DFT results

r²SCAN+rVV10 predicts that K3Np2S6Tl in C2/m, #12 has a n(Np 5f) per atom summed over filled states of 3.9, an occupied Np 5f band centre relative to the VBM of -1.16 eV, a n(S 3p) per atom summed over filled states of 4.7 and an occupied S 3p band centre relative to the VBM of -2.27 eV.

r²SCAN predicts that F9Hg2Rb3Zn in P-3m1, #164 has a m_h* (ab plane) of 1.0 mₑ and a hole effective mass along the c axis of 1.0 mₑ.

r²SCAN gives HfInO6Ta in P-31c, #163 a mean Bader basin volume V_Bader of In of 12.0 Å³, a mean Bader basin volume V_Bader of Hf of 9.9 Å³, a mean Bader basin volume V_Bader of Ta of 9.0 Å³ and a mean Bader basin volume V_Bader of O of 13.3 Å³.

HSE06 gives Cu4GeSi3Sr2 in P-4m2, #115 a computed band gap of 0.00 eV.

r²SCAN shifted to the HSE06 gap gives K4SiSnZn2 in Amm2, #38 a computed optical absorption onset relative to E_g of 0.38 eV, a photon energy at which the direct absorption coefficient reaches 10 μm⁻¹ of 1.90 eV, an absorption coefficient at 589 nm from direct transitions of 28 per μm and an ideal PCE at 0.5 μm absorber thickness (direct transitions only) of 16.8 %.

r²SCAN+rVV10 predicts that C4H8ClCuOS in P21/c has a distance between the nearest hydrogen and carbon atoms of 1.09 Å, a distance between the nearest carbon and oxygen atoms of 1.42 Å, a distance between the nearest carbon and sulfur atoms of 1.82 Å, a distance between the nearest copper and sulfur atoms of 2.21 Å and a distance between the nearest copper and chlorine atoms of 2.35 Å.

r²SCAN predicts that Sc14HfTi in Amm2 has a heat of formation of 0.03 eV per atom.

r²SCAN+U predicts that CaNpO6Sr2 in P21/c, #14 has a heat of formation of -3.30 eV per atom.